Calculated properties

Calculations on yttrium rhodium germanide (YRhGe₂) in Immm, no. 71 with r2SCAN + SOC (remark: The undoped crystal's own electrons and holes change the coefficient by 10 μV/K or more up to 10²¹ per cm³ at 300 K, up to 10²¹ at 600 K and up to 10²¹ at 900 K, and the second set's often at heavier doping and lower temperature too. Those values, of which some even have their sign reversed, hang on the overlap, and on giving electrons and holes the same relaxation time) yield a undoped conductivity over relaxation time (c, 300 K) of 89 ×10¹⁸ per Ω m s, a undoped conductivity over relaxation time (c, 600 K) of 93 ×10¹⁸ per Ω m s and a undoped conductivity over relaxation time (c, 900 K) of 97 ×10¹⁸ per Ω m s.
Calculations on In(SeO₃)F in P2₁/m, no. 11 with r2SCAN meta-GGA yield an energy above hull of 10 meV/atom, a cohesive energy of 3.94 eV/atom and a density of 4.80 g/cm³.
With HSE06 + SOC, we obtain for indium tin selenide (InSnSe₃) in P-1, no. 2 a undoped conductivity over relaxation time (300 K) of 89 ×10¹⁸ per Ω m s, a undoped conductivity over relaxation time (600 K) of 89 ×10¹⁸ per Ω m s and a undoped conductivity over relaxation time (900 K) of 90 ×10¹⁸ per Ω m s.
Calculations on free carriers (electrons) in orthorhombic silver selenide with r2SCAN + SOC (remark: The undoped crystal's own electrons and holes change the coefficient by 10 μV/K or more up to 10¹⁹ per cm³ at 300 K, up to 10¹⁹ at 600 K and up to 10²⁰ at 900 K, and the second set's often at heavier doping and lower temperature too. Those values hang on the overlap, and on giving electrons and holes the same relaxation time. r2SCAN can close a real gap. HSE06 gives these bands no gap) yield a Seebeck coefficient at 300 K (doping 1e+18 per cm³) of -30 μV/K, a Seebeck coefficient at 300 K (doping 1e+19 per cm³) of -45 μV/K and a Seebeck coefficient at 300 K (doping 1e+20 per cm³) of -26 μV/K.
With HSE06 hybrid DFT, we obtain for PtAsP in P2₁3, no. 198 an electronic permittivity of 18.4, a refractive index of 4.29, a birefringence of 0.000, a reflectance below the gap of 0.387 and an electronic polarisability of 10.3 Å³ per formula unit.
Calculations on BaAuGa intermetallic in P2₁3, no. 198 with r2SCAN meta-GGA yield a mean phonon frequency (Ba) of 73 cm-1, a mean phonon frequency (Au) of 80 cm-1 and a mean phonon frequency (Ga) of 145 cm-1.
Calculations on 1T-TiTe2 in P-3m1 with r2SCAN+rVV10 yield a percent change of axes for 1 percent of volume (a) of 0.17 and a percent change of axes for 1 percent of volume (c) of 0.65.
With r2SCAN+rVV10, we obtain for barium calcium zinc arsenide (BaCaZnAs₂) in Cmc2₁, no. 36 (evaluated at temperature T = 600 K) a frequency below which heat is carried in 100 nm grains (50%) of 48 cm-1 and a frequency below which heat is carried in 100 nm grains (90%) of 136 cm-1.
With r2SCAN+rVV10, we obtain for half-Heusler ThRhSb (evaluated at temperature T = 300 K) a frequency below which heat is carried in 100 nm grains (50%) of 74 cm-1 and a frequency below which heat is carried in 100 nm grains (90%) of 120 cm-1.
Calculations on rock-salt CdTe in Fm-3m with PBEsol + SOC yield a superconducting temperature at other mu star (0.10) of 5.3 K and a superconducting temperature at other mu star (0.16) of 3.6 K.
Calculations on cesium tetraperoxotantalate (Cs₃Ta(O₂)₄) in I-42m, no. 121 (evaluated at temperature T = 300 K) with r2SCAN meta-GGA yield a lattice thermal conductivity (a) of 0.71 W/(m K), a lattice thermal conductivity (b) of 0.71 W/(m K) and a lattice thermal conductivity (c) of 0.75 W/(m K).
With r2SCAN+rVV10 and r2SCAN, we obtain for copper chromium selenide (Cu₂CrSe₄) in I-42m, no. 121 (remark: signs depend on the cell's orientation) a piezoelectric strain coefficient (d14) of -8.0 pC/N and a piezoelectric strain coefficient (d36) of 3.0 pC/N.